DFT results

| Compound | Symmetry | System | Method | Remark | log₁₀ K_pair at 100 °C (dilute-limit equilibrium ratio of pair concentration to the product of isolated-solute concentrations, all per host atom) | log₁₀ K_pair at 400 °C (dilute-limit equilibrium ratio of pair concentration to the product of isolated-solute concentrations, all per host atom) |
|---|---|---|---|---|---|---|
| copper | No. 225 | Zr_Cu-C_i pair, periodic simulation cell of 108 sites | r2SCAN | not checked against measurements; only an order of magnitude, with no vibrational entropy | 7.8 | 4.8 |